Computed values

[ωB97M(2) with measured sublimation enthalpies and rev-vdW-DF2's formation energy of the solid] the reaction 1/2 [RuCl2(CO)3]2(g) + 3 [Al(CH3)2Cl]2(g) → RuAl2(s) + 4 Al(CH3)Cl2(g) + 3 CO(g) + 8 CH3(g) (remark: the same calculation in ωB97M-V missed its lab check): reaction enthalpy at 298 K = 16.78 eV
[PBE0-D3(BJ)/SMD//B3LYP-D4] the aqueous cleavage of the Si-C bond of Si(OH)3-CH2F (a cluster model of a low-k film, as made or after a plasma) by acid hydrolysis with H3O⁺, 3 further explicit waters, etchant at 1 mol/L, an alternative to the lowest path found, associative path (remark: this method missed its lab check; probably too high, as the hydronium must stay beside the bond): Gibbs energy barrier at 25 °C (largest rise from the reactants or any minimum reached first) = 192.0 kJ/mol
[G₀W₀@r2SCAN + r2SCAN relaxation energies] Si2CN4 (Aea2), Cd on C's site (remark: the host's gap may be too narrow; not converged with the cell's size; not checked against measurements): transition level above valence band (+2/0) = 1.70 eV
[RPBE//r2SCAN+rVV10] F-terminated m-HfO2(-111) (18.3 F nm⁻²), reaction Hf(CH3COO)3* + F* + CH3COOH(g) → Hf(CH3COO)4* + HF(g) at a top Hf atom (originally bonded to 6 F; already out on the surface, 6.3 Å from its lattice site), surface: rebuilt, cell area: 1.31 nm² (remark: not checked against measurements; crowded by its periodic images; includes a rearrangement of the surface; the surface has many rebuilt forms, and lower ones may exist; the surface is metastable, as it has a lower form): reaction energy of the ligand's uptake = 0.69 eV
[r2SCAN on HSE06 geometries] wurtzite ZnO (P63mc), K on Zn's site, charge 0, spin 1/2, about Cs symmetry, nucleus: K with 5 O at 2.39 to 3.16 Å, part of the defect, 2.39 Å from the atom with the most spin: quadrupole coupling eQVzz/h of ³⁹K = 0.47 MHz, net spin on the atom (in its Voronoi cell) = 0.011 electrons
[ωB97M-V/C-PCM//B3LYP-D4] aqueous cleavage of the Si-O bond of Si(OH)3-OH by water (helped by F⁻), 3 additional explicit H₂O, etchant at 1 mol L⁻¹, associative reaction path (remark: this method missed its lab check): Gibbs energy of the reactant complex relative to the separated reactants (25 °C) = 0.1 kJ/mol, Gibbs energy of the first transition state relative to the separated reactants (Si-O forms and 2 H transfers, 25 °C) = 81.1 kJ/mol, Gibbs energy of the first intermediate relative to the separated reactants (adduct, 25 °C) = 55.5 kJ/mol, Gibbs energy of the second transition state relative to the separated reactants (2 H transfers, 25 °C) = 71.2 kJ/mol, Gibbs energy of the second intermediate relative to the separated reactants (adduct, 25 °C) = 55.5 kJ/mol, Gibbs energy of the third transition state relative to the separated reactants (Si-O breaks, 25 °C) = 58.7 kJ/mol
[r²SCAN] amorphous InGaZnO_x (In/Ga/Zn molar ratio 2/1/2), O atom (bonded to 2 In and 1 Ga; 3.81 Å from the defect) at interstitial H (charge -1; as a hydroxyl; nearest metals Zn at 2.6 Å, Zn at 2.7 Å, In at 2.7 Å, Ga at 3.0 Å and Zn at 3.2 Å) (remark: such values missed their lab check; a learned potential made the glass; it may ionize in a larger cell; metals trap two of the electrons, and in HSE06 such forms are almost never as stable as charge +1; includes a lasting rearrangement of the glass): quadrupole coupling C_Q of ¹⁷O = 4.40 MHz, field-gradient asymmetry η = 0.47
[r2SCAN+rVV10 on rescaled r2SCAN geometries] Re (P6_3/mmc), interstitial C atom, minimum-energy position, 6 Re around C, diamond as the C source (remark: the same calculation in r2SCAN missed its lab check on heats of solution): solution energy (without zero-point energy) = 0.15 eV
[HSE] magnesium and tantalum co-doped tetragonal-phase Hf0.5Zr0.5O2 (P42/nmc), at 6.25% and 12.5% of cation sites, respectively, zero pressure, one Hf13Zr13Ta4Mg2O64 SQS (remark: not checked against measurements; the tetragonal cell is distorted, and is tetragonal only on average): computed band gap (counting any defect levels) = 5.26 eV
[HSE] polar orthorhombic Hf0.75Zr0.25O2 (space group 29) with cation-site Ga at 12.5% and compensating O vacancies on 3.12% of the O sublattice, zero pressure, one Hf21Zr7Ga4O62 SQS (remark: not checked against measurements; the polar phase is strongly distorted): mean optical permittivity = 4.34
[r2SCAN+rVV10] antipolar orthorhombic (Pbca) HfO2 with Sn on 6.25% of the cation sites, clamped to the polar phase's (001) plane at 0% biaxial strain, in its own lowest orientation, one quasi-random Hf30Sn2O64 cell (remark: not checked against measurements): energy relative to the polar Pca21 film = -16.8 meV per formula unit
[HISS] beta-Si3N4 (P63/m), Si on N's site next to interstitial H, on the N site with 3 Si neighbours at a mean 1.74 Å, net spin 1 μB at charge -1 and 0 μB at charge -2, in a metastable form at charge -2 (remark: one charge is never the lowest (negative U); the pair isn't bound at some charges; such values missed their lab check): emission width at 0 K (hole capture at charge -2) = 0.56 eV
[r2SCAN+rVV10] interstitial O near the interface of amorphous HfO2 on monolayer MoS2, 0.1 Å into the monolayer MoS2 from interface 1, bonded to 1 S at charge 0, bonded to 1 H + 1 Hf at charge -2, Fermi level at the VBM of monolayer MoS2, against O2 molecules (remark: one site in one model; the defect moves or rebonds away from this site; not checked against measurements): formation energy (charge -2) = 1.36 eV
[ωB97M-V//ωB97X-D3(BJ)] gas-phase abstraction Rh(EtCp)(CO)2 + H → Rh(cyclo[C(CH2CH2)CHCHCHCH])(CO)2 + H2: Eckart tunneling factor at the highest transition state (100 °C) = 3.8, Eckart tunneling factor at the highest transition state (200 °C) = 2.2, Eckart tunneling factor at the highest transition state (300 °C) = 1.7, Eckart tunneling factor at the highest transition state (400 °C) = 1.5
[RPBE on r2SCAN geometries] adsorbate-free MgO(100), one impact of a neutral 50 eV Ar atom, incident along the normal, aimed at a point 0.1 Å from the middle of the widest gap between the top atoms, on a line that passes 1.40 Å from O at the top and 1.45 Å from Mg at the top, slab at 0 K (remark: not checked against measurements; one trajectory, not a mean): lasting energy change (of the relaxed slab holding the Ar and whatever left it, at rest, over the untouched slab and the free projectile) = 6.38 eV
[PBE0-D3(BJ)//ωB97X-D3(BJ)] reactant complex of the gas-phase insertion TaH3Cp2 + SiH2 → TaH2(SiH3)Cp2, spin-zero state (remark: not checked against measurements): enthalpy at 298 K relative to the separated reactants = -128.0 kJ/mol
[transition-state theory on r2SCAN+rVV10] glassy GeSe2, one CO2 molecule, one amorphous cell, at the diffusion path's bottleneck, nearest atom 2.62 Å from its center in the gas-free matrix, minimum penetrant–matrix distance O–Se 2.85 Å (remark: not checked against measurements; a learned potential made the glass; the top is approximate, as no saddle converged; uncertain by an order of magnitude or more; a real film may be far more permeable): log10 of the permeability in mol/(m s Pa) (that cell's, dilute gas, 200 °C) = -17.4, log10 of the permeability in mol/(m s Pa) (that cell's, dilute gas, 400 °C) = -16.6
[rev-vdW-DF2] amorphous SiO2 with 4.1 OH per nm², band of the Si-O stretch of OH bonded to Hf and Si (one mode per cell) at the reacting site before the step O-H* + O-Hf(OMe)3* → (O)2Hf(OMe)2* + MeOH (earlier: Hf(OMe)4 monomer binds at O-H and loses OMe as MeOH), 1.5 nm² cell (remark: not checked against measurements; one small patch, and a learned potential made the glass): infrared intensity (per cell, field normal to the surface) = 46 km/mol
[r2SCAN-D4/SMD//B3LYP-D4] aqueous In-As scission with OH⁻ as the etching species (In(OH)2(H2O)-AsH2 cluster for InAs), cluster + 2 explicit waters, 1 mol dm⁻³ etchant, competing non-lowest path, hydrolytic cleavage (remark: this method missed its lab check; a structure keeps a stray imaginary mode; the vibrations don't confirm a saddle; the metal has fewer neighbors than in many solids, so may react far more easily than its film; the metal may hold too few waters; ωB97M-V's barriers on metals are below measured ones): Gibbs energy barrier at 25 °C (largest rise from the reactants or any minimum reached first) = 131.0 kJ/mol
[transition-state theory on r2SCAN+rVV10] glassy La2O3, reaction La-O + NH3 → La-NH2 + H-O of one molecule with one La-O bond, for one 2.46 Å bond chosen as representative, with 7 O around the La under attack and 4 La around the leaving O, at 104°, 106° and 135° to the bond (remark: not checked against measurements; a learned potential made the glass; other bonds change too; may be several orders of magnitude too high; the search is unsure in glasses with a metal; the attacked bond doesn't fully break; includes a lasting rearrangement of the glass; no tunnelling or back reaction): log10 of the rate per bond in s⁻¹ (in equilibrium with the gas at 1 bar, 25 °C) = -6.1
[r2SCAN+rVV10 on rescaled rev-vdW-DF2 geometries] substitutional Nb at the Si site 3.3 Å below the Ni/Si-terminated NiSi(010) surface, lattice constants ordered b < a < c (remark: the same calculation in rev-vdW-DF2 missed its lab check on pure metals): substitution energy (Nb taken from solid Nb, Si returned to solid Si) = 1.40 eV, segregation energy (from the like site 5.0 Å deep, negative if this site is favored) = -0.58 eV
[transition-state theory on HSE06-D3(BJ)//r2SCAN+rVV10] diamond (111) (H-terminated apart from the reacting site), reaction H(g) + F* → HF(g) (abstraction by a radical) at a surface C atom, H on an adjacent C, 0.88 nm² surface cell (remark: r2SCAN+rVV10 missed its lab check on barriers): log10 of the rate of crossing the barrier in s⁻¹ (from the gas at 1 Torr, per free site, 700 °C) = 1.2, log10 of the rate of crossing the barrier in s⁻¹ (from the gas at 1 Torr, per free site, 900 °C) = 2.0, log10 of the rate of crossing the barrier in s⁻¹ (from the gas at 1 Torr, per free site, 1100 °C) = 2.6
[transition-state theory on PBEsol] Ta/Rh(110) (single adatom) (remark: the same calculation in r2SCAN+rVV10 missed its lab check on barriers; the adatom is metastable, as it's lower once it enters or rearranges the surface): rate per path of hopping in the easiest direction (25 °C) = 1.4e+06 s⁻¹, rate per path of hopping in the easiest direction (100 °C) = 2.3e+07 s⁻¹, rate per path of hopping in the easiest direction (250 °C) = 5.5e+08 s⁻¹, rate per path of hopping in the easiest direction (400 °C) = 3.3e+09 s⁻¹
[r²SCAN] WC (P-6m2), interstitial P, P takes a site of C and pushes that atom out, under 1 bar of P2, if no compound forms (remark: not checked against measurements; the small cell strains the interstitial, raising its energy): log10 of the solubility in P atoms per host atom (100 °C) = -73.6, log10 of the solubility in P atoms per host atom (400 °C) = -42.9, log10 of the solubility in P atoms per host atom (800 °C) = -28.6
[optB88-vdW//rev-vdW-DF2] Cl(ads) on CoSi(100) with Co/Si termination and 15.4 H(ads) per nm² already present, 1.17 nm² surface supercell (remark: the same calculation in rev-vdW-DF2 missed its lab check on clean surfaces): adsorption energy (negative if bound) = -2.87 eV, change in adsorption energy from the clean surface (positive if weaker) = 0.54 eV
[ωB97X-D3(BJ)] gas-phase ligand-exchange reaction InF3 + SiH2Cl2 → InHF2 + SiHCl2F: In-F distance (reacting bond in the first reactant) = 1.92 Å, In-F Mayer bond order (reacting bond in the first reactant) = 0.91, Hirshfeld charge on the In in the first reactant = 0.99 e, Si-H distance (reacting bond in the second reactant) = 1.47 Å, Si-H Mayer bond order (reacting bond in the second reactant) = 0.94, Hirshfeld charge on the Si in the second reactant = 0.35 e
[r²SCAN] Ir (Fm-3m), Mn_Ir-N_i pair, 108-site supercell, pair distance 1.80 Å, no shared host neighbors, N coordinated to 3 Ir (remark: not checked against measurements; the functionals find different magnetic states): binding energy (positive if they attract) = 0.557 eV
[DD-PBE0 on HSE06 geometries] monoclinic HfO2 (P21/c), Sc on Hf's site next to Si on Hf's site, charge 0, spin 1/2, about C1 symmetry, nucleus: O with 1 Si at 1.83 Å and 2 Hf at 2.11 Å, 2.48 Å from the atom with the most spin (remark: a lower, rearranged state exists): isotropic ¹⁷O hyperfine coupling a = -2.86 MHz, axial ¹⁷O hyperfine coupling b (A∥ = a + 2b) = -3.32 MHz, quadrupole coupling eQVzz/h of ¹⁷O = -2.85 MHz, net spin on the atom (in its Voronoi cell) = 0.017 electrons
[RPBE] Ti diffusion along the Σ13 (31-40)[0001] symmetric tilt grain boundary in hcp Ru (remark: the same calculation in r2SCAN missed its lab check): activation energy including any defect formation (along [0001]) = 2.98 eV, activation energy including any defect formation (along [5-720]) = 3.12 eV
[r²SCAN] Rh on Zr's site in amorphous ZrB2, mean over sites (remark: not checked against measurements; a learned potential made the glass; some hops differ from the host atom's; sites were chosen for an easy hop of the host's atom): binding energy to a neighbouring Zr vacancy (positive if they attract) = 0.04 eV, activation energy of the vacancy hop relative to Zr's own (barrier difference less binding) = 0.14 eV
[optB88-vdW on rev-vdW-DF2 geometries] hydroxylated rutile SnO2(110), with 4.7 terminal OH and 4.7 bridging OH per nm², ordered monolayer of the aminosilane C8H21NSi (O-H* + R-SiMe2(NMe2) → O-SiMe2R* + HNMe2, R = butyl), 2.33 molecules per nm², 1 per cell (remark: this kind of calculation missed its lab check; sensitive to the slab's thickness; such changes were mostly too negative): change in work function on coating (the step in the vacuum level, with no band bending) = -0.18 eV
[PBEsol on HSE06 geometries] bixbyite In2O3 (Ia-3), substitutional Ga on the In site adjacent to substitutional N on the O site, charge 0, spin 1/2, on the In site with 6 O at a mean 2.19 Å, about C1 symmetry, nucleus: O with 3 In at 2.10 to 2.20 Å and 1 Ga at 2.25 Å, 2.69 Å from the atom with the most spin: isotropic ¹⁷O hyperfine coupling a = -19.1 MHz, axial ¹⁷O hyperfine coupling b (A∥ = a + 2b) = -15.5 MHz, quadrupole coupling eQVzz/h of ¹⁷O = -2.66 MHz, net spin on the atom (in its Voronoi cell) = 0.094 electrons